rev-vdW-DF2 gives S in place of one Ru atom 4.2 Å below the Ru(0001) surface (remark: this method missed its lab check on pure metals) a substitution energy of S for Ru (S referenced to gas-phase H2S minus H2, Ru to solid Ru) of 1.79 eV.
r2SCAN+rVV10 on rescaled rev-vdW-DF2 geometries gives one Pt atom filling a single Ir vacancy 4.4 Å beneath the Al/Ir-terminated (110) facet of IrAl (remark: the same calculation in rev-vdW-DF2 missed its lab check on pure metals) a substitution energy of Pt for Ir relative to bulk Pt and bulk Ir of 0.30 eV.
RPBE on rescaled rev-vdW-DF2 geometries gives Ag substituting for one Rh atom in the first layer of the Rh(110) surface (remark: the same calculation in rev-vdW-DF2 missed its lab check on pure metals) a substitution energy of Ag for Rh relative to bulk Ag and bulk Rh of -0.26 eV and a solute segregation energy (zero at the corresponding site 5.2 Å deep, negative where this site is more stable) of -1.38 eV.
RPBE on rescaled rev-vdW-DF2 geometries gives Zn-substituted hexagonal MoSi2(10-11) (one Mo site, 1.7 Å below the Si-terminated surface) (relaxed Zn position: off-site) (remark: the same calculation in rev-vdW-DF2 missed its lab check on pure metals) a substitution energy of Zn for Mo relative to bulk Zn and bulk Mo of 1.88 eV and a solute segregation energy (zero at the corresponding site 4.6 Å deep, negative where this site is more stable) of -1.45 eV.
RPBE on rescaled rev-vdW-DF2 geometries predicts that Al in place of one Sc atom 4.9 Å below the Al/Sc-terminated Al3Sc(111) surface (remark: the same calculation in rev-vdW-DF2 missed its lab check on pure metals) has a substitution energy of Al for Sc relative to bulk Al and bulk Sc of 2.46 eV.
rev-vdW-DF2 gives phosphorus replacing one tantalum atom 3.7 Å below the nitrogen-terminated (10-11) face of ε-phase TaN (remark: this method missed its lab check on pure metals; metastable, as a structure with a displaced host atom lies lower) a ΔE_sub (P from PH3(g) − 3/2 H2(g), Ta to Ta(s)) of 5.27 eV.
RPBE on rescaled rev-vdW-DF2 geometries gives Ag substituting for one Nb atom at a depth of 0.7 Å in Si-terminated NbSi2(10-12) (remark: the same calculation in rev-vdW-DF2 missed its lab check on pure metals; a host atom moved far off its site) a substitution energy of Ag for Nb relative to bulk Ag and bulk Nb of 1.87 eV and a solute segregation energy (zero at the corresponding site 4.1 Å deep, negative where this site is more stable) of -1.68 eV.
RPBE on rescaled rev-vdW-DF2 geometries gives substitutional Ag at a lattice site 2.3 Å below the stepped Mo(321) surface (remark: the same calculation in rev-vdW-DF2 missed its lab check on pure metals) a substitution energy of Ag for Mo relative to bulk Ag and bulk Mo of 2.23 eV and a solute segregation energy (zero at the corresponding site 4.0 Å deep, negative where this site is more stable) of 0.31 eV.